Within r2SCAN+U+rVV10, monoclinic Co₂LiKCl₆ (space group C2/c, no. 15) is found to have a calculated Eg of 3.43 eV.
Within hybrid DFT (HSE06), KBa2CoO4 (space group I4/mmm) is found to have a calculated Eg of 3.47 eV.
orthorhombic Tl₃AsS₄ (space group Pnma, no. 62) was studied in r2SCAN+rVV10, where its calculated Eg equals 1.69 eV. Experimentally, it has a band gap of 1.8 eV.
Within r2SCAN+rVV10, triclinic C₂₆H₂₈CdN₄O₈ (space group P1̄, no. 2) is found to have a calculated Eg of 2.93 eV.
monoclinic PuScNa₂S₄ (space group P2/m, no. 10) was studied in hybrid DFT (HSE06), where its calculated Eg equals 2.19 eV.
monoclinic Ta₂CrBa₃O₉ (space group C2/m, no. 12) was studied in r2SCAN+U, where its calculated Eg equals 1.22 eV.
tetragonal Li₆NI₃ (space group I4/m, no. 87) was studied in hybrid DFT (HSE06), where its calculated Eg equals 3.59 eV.
orthorhombic V₂O₈S (space group Pnma, no. 62) was studied in hybrid DFT (HSE06), where its calculated Eg equals 2.45 eV.